Calculated properties

compound	symmetry	system	method	remark	result
Sn₂Ge₄Te₃S₃	Pm	-	HSE06	-	computed band gap 0.50 eV
Mg₅Rh₆Si	Cmmm	(010) surface, 12.9 Å slab	r²SCAN	doubtful	average DOS within approximately ±0.2 eV of the Fermi level 0.500 states/eV per atom
Ba₂Pd₃In	R3̄m	neutral missing indium atom, 24-atom simulation cell, with respect to the elemental phases	HSE06	doubtful: it includes the strain energy of another functional's geometry	energy of formation 1.48 eV
Zr₂Ir₃In₂	R3̄m	-	SevenNet-0 (machine-learned potential)	-	C44 23.49 GPa; polycrystalline Poisson's ratio ν (Hill average) 0.408
CrAsSe	P213	-	MACE-MPA-0 (machine-learned potential)	-	formation energy -0.20 eV/atom
MgSc₁₄Hf	P4/mmm	neutral missing scandium atom (site 3 of 5), supercell of 32 atoms	r²SCAN	-	average DOS within approximately ±0.4 eV of the Fermi level 1.623 states/eV per atom
Hf₂Pt₉Ga	P4/mmm	neutral missing platinum atom (site 3 of 4), 24-atom simulation cell, with respect to the elemental phases	optB88-vdW	doubtful: it includes the strain energy of another functional's geometry	energy of formation 2.01 eV
Rb₄IrO₄	I4/m	-	HSEsol	not the ground state	computed max. energy gap near EF 2.169 eV; computed E_LUMO − E_HOMO 2.169 eV; max. atomic spin moment ms 1.435 μB
ZrCr₂Al₄	I4/mmm	(101) surface, 7.9 Å slab	PBEsol	-	computed band gap 0.00 eV
PtNi₂	C2/m	-	r²SCAN	-	lattice parameter along the a axis 8.097 Å; b-axis lattice constant 3.696 Å; lattice parameter c 5.171 Å; mass density 14.04 g/cm^3; mean nearest-neighbour distance 2.543 Å; cell angle beta (conventional cell) 107.1 degrees
Ti₃FeS₆	P3̄1c	neutral iron interstitial, 40-atom simulation cell, with respect to the elemental phases	PBEsol	-	energy of formation 0.09 eV
Mo₂AsS₂	P2₁/m	(010) surface, 7.9 Å slab	HSE06	-	computed band gap 0.00 eV